amorphous SiO2 with 4.1 × 10¹⁴ OH groups/cm², reaction O-H* + InMe3 → O-InMe2* + CH4 (first ligand exchange), 1.45 nm² cell by r2SCAN+rVV10 (remark: one patch of a glass that a learned potential made) → E_HOMO (slab, vs. vacuum, before reaction) -8.14 eV, slab LUMO energy relative to vacuum before the reaction step -1.94 eV, Δμ_⊥ per cell (TS minus unreacted surface, positive toward vacuum) 0.08 e Å